[HSE06+SOC] Cr2 O8 Pt1 [No. 12], holes: (PF/τ)_max (300 K) = 16 ×10¹⁰ W/(m K² s), (PF/τ)_max (600 K) = 26 ×10¹⁰ W/(m K² s), (PF/τ)_max (900 K) = 27 ×10¹⁰ W/(m K² s)
[r2SCAN+SOC] chalcopyrite-type ZnSnP₂, electrons: (PF/τ)_max (300 K) = 23 ×10¹⁰ W/(m K² s), (PF/τ)_max (600 K) = 73 ×10¹⁰ W/(m K² s), (PF/τ)_max (900 K) = 130 ×10¹⁰ W/(m K² s)
[HSE06+SOC] ordered Cd₀.₂₅Zn₀.₇₅Se [No. 38], electrons: (PF/τ)_max (300 K) = 1.5 ×10¹⁰ W/(m K² s), (PF/τ)_max (600 K) = 4.0 ×10¹⁰ W/(m K² s), (PF/τ)_max (900 K) = 7.1 ×10¹⁰ W/(m K² s)
[r2SCAN+SOC] CuNiSbS3 [P212121], electrons (remark: The undoped crystal's own electrons and holes change the coefficient by 10 μV/K or more up to 10¹⁹ per cm³ at 600 K and up to 10²⁰ at 900 K, and the second set's often at heavier doping and lower temperature too. Those values, of which some even have their sign reversed, hang on the gap, and on giving electrons and holes the same relaxation time. r2SCAN usually makes a gap too narrow. HSE06 gives these bands a gap of 1.39 eV): (PF/τ)_max (300 K) = 16 ×10¹⁰ W/(m K² s), (PF/τ)_max (600 K) = 27 ×10¹⁰ W/(m K² s), (PF/τ)_max (900 K) = 30 ×10¹⁰ W/(m K² s)
[r2SCAN+SOC] S3 Sb2 [No. 12], holes (remark: The undoped crystal's own electrons and holes change the coefficient by 10 μV/K or more up to 10¹⁸ per cm³ at 900 K, and the second set's often at heavier doping and lower temperature too. Those values hang on the gap, and on giving electrons and holes the same relaxation time. r2SCAN usually makes a gap too narrow. HSE06 gives these bands a gap of 1.69 eV): (PF/τ)_max (300 K) = 16 ×10¹⁰ W/(m K² s), (PF/τ)_max (600 K) = 29 ×10¹⁰ W/(m K² s), (PF/τ)_max (900 K) = 37 ×10¹⁰ W/(m K² s)
[r2SCAN+SOC] CuPt-ordered Ga₀.₅Al₀.₅As, holes: (PF/τ)_max (300 K) = 9.3 ×10¹⁰ W/(m K² s), (PF/τ)_max (600 K) = 33 ×10¹⁰ W/(m K² s), (PF/τ)_max (900 K) = 64 ×10¹⁰ W/(m K² s)
[HSE06+SOC] Hf3 N2 O3 [No. 8], electrons: (PF/τ)_max (300 K) = 11 ×10¹⁰ W/(m K² s), (PF/τ)_max (600 K) = 20 ×10¹⁰ W/(m K² s), (PF/τ)_max (900 K) = 28 ×10¹⁰ W/(m K² s)
[r2SCAN+SOC] Ca1 O7 S2 [No. 2], electrons: (PF/τ)_max (300 K) = 3.4 ×10¹⁰ W/(m K² s), (PF/τ)_max (600 K) = 9.2 ×10¹⁰ W/(m K² s), (PF/τ)_max (900 K) = 15 ×10¹⁰ W/(m K² s)
[r2SCAN+SOC] TlHPO3 [P21/c], electrons: (PF/τ)_max (300 K) = 13 ×10¹⁰ W/(m K² s), (PF/τ)_max (600 K) = 29 ×10¹⁰ W/(m K² s), (PF/τ)_max (900 K) = 44 ×10¹⁰ W/(m K² s)
[r2SCAN+SOC] Ag3 F8 P1 [No. 21], holes (remark: The holes are so heavy that they may hop rather than move in bands, which the calculation assumes): (PF/τ)_max (300 K) = 8.3 ×10¹⁰ W/(m K² s), (PF/τ)_max (600 K) = 8.7 ×10¹⁰ W/(m K² s), (PF/τ)_max (900 K) = 7.8 ×10¹⁰ W/(m K² s)
[HSE06+SOC] YAlWO6 [P-31c], electrons: (S²σ/τ)_max at T = 300 K subject to abs(S) ≥ 100 μV/K = 4.7 ×10¹⁰ W/(m K² s)
[HSE06+SOC] B1 P1 Se4 [No. 82], electrons: (PF/τ)_max (300 K) = 4.4 ×10¹⁰ W/(m K² s), (PF/τ)_max (600 K) = 11 ×10¹⁰ W/(m K² s), (PF/τ)_max (900 K) = 19 ×10¹⁰ W/(m K² s)
[r2SCAN+SOC] ordered ZnSe₀.₂₅S₀.₇₅ [No. 215], holes: (S²σ/τ)_max at T = 300 K subject to abs(S) ≥ 100 μV/K = 12 ×10¹⁰ W/(m K² s)
[r2SCAN+SOC] ordered ZnSe₀.₅S₀.₅ [No. 115], holes: (PF/τ)_max (300 K) = 9.9 ×10¹⁰ W/(m K² s), (PF/τ)_max (600 K) = 36 ×10¹⁰ W/(m K² s), (PF/τ)_max (900 K) = 70 ×10¹⁰ W/(m K² s)
[HSE06+SOC] Bi1 Nb1 O6 Ti1 [No. 1], holes: (PF/τ)_max (300 K) = 19 ×10¹⁰ W/(m K² s), (PF/τ)_max (600 K) = 29 ×10¹⁰ W/(m K² s), (PF/τ)_max (900 K) = 33 ×10¹⁰ W/(m K² s)
[HSE06+SOC] K4 P2 Zn1 [No. 166], electrons: (PF/τ)_max (300 K) = 2.2 ×10¹⁰ W/(m K² s), (PF/τ)_max (600 K) = 6.1 ×10¹⁰ W/(m K² s), (PF/τ)_max (900 K) = 11 ×10¹⁰ W/(m K² s)